First-principles data

We ran r2SCAN+rVV10 on C23H30O9 (P1) and found that its bulk modulus is 10 GPa.
We ran r2SCAN+rVV10 on Tl2PaBr4Cl2 (C2/m) and found that its electron mass (along b) is 4.7 m_e, its electron mass (at 6° from [10−1]) is 5.8 m_e and its electron mass (at 25° from the normal to the ab plane) is 12 m_e.
We ran r2SCAN+rVV10 on Cu2HgSiTe3S (Cm) and found that its elastic constant (C11) is 90.4 GPa, its elastic constant (C12) is 29.4 GPa, its elastic constant (C13) is 51.0 GPa, its elastic constant (C22) is 107 GPa, its elastic constant (C23) is 50.3 GPa and its elastic constant (C33) is 77.8 GPa.
When Sr2Au4ZnGe3 (P-4m2) is calculated with r2SCAN meta-GGA, the reflectance (450 nm) is 55 %, the reflectance (550 nm) is 58 %, the reflectance (633 nm) is 52 % and the reflectance (650 nm) is 51 %.
We ran r2SCAN meta-GGA on Pd5SnSe (P4/mmm) and found that its colour CIELAB (L*) is 80, its colour CIELAB (a*) is 2, its colour CIELAB (b*) is 2 and its colour CIELAB (C*) is 3.
When LiSbS2 (C2/c) is calculated with r2SCAN meta-GGA, the elastic constant (C11) is 45.8 GPa, the elastic constant (C12) is 19.2 GPa, the elastic constant (C13) is 33.8 GPa, the elastic constant (C22) is 39.9 GPa, the elastic constant (C23) is 9.6 GPa and the elastic constant (C33) is 84.9 GPa.
We ran r2SCAN meta-GGA on Ti2NbRu (P4/mmm) and found that its absorption of a small sphere in water (400 to 700 nm) is 9.6 μm²/μm³ and its absorption of a small sphere in water (700 to 1350 nm) is 4.3 μm²/μm³.
We ran r2SCAN meta-GGA on ilmenite-type LiAsO3 (R-3) and found that its mean Bader charge (Li) is 0.91 e, its mean Bader charge (As) is 2.87 e and its mean Bader charge (O) is -1.26 e.
When CsKSnSe2S (C2/m) is calculated with r2SCAN+rVV10 shifted to the HSE06 gap, the onset of direct absorption at 1 per μm is 3.08 eV, the calculated onset above band gap is 0.25 eV, the onset of direct absorption at 10 per μm is 3.58 eV, the direct absorption at 589 nm is 0.00 per μm and the efficiency of an ideal solar cell 0.5 μm thick by direct absorption is 3.5 %.
We ran r2SCAN+rVV10 on Nb2NiSe2S4 (C2/m) and found that its nearest neighbours (Ni–S) is 2.18 Å, its nearest neighbours (Ni–Se) is 2.32 Å and its nearest neighbours (Nb–S) is 2.47 Å.
We ran r2SCAN meta-GGA on CoNi14Ir (Amm2) and found that its formation energy is 0.02 eV/atom.
When C14H20MnN2O10 (P-1) is calculated with r2SCAN+rVV10, the other spins edge below the valence band top is 1.62 eV and the other spins edge above the conduction band bottom is 0.05 eV.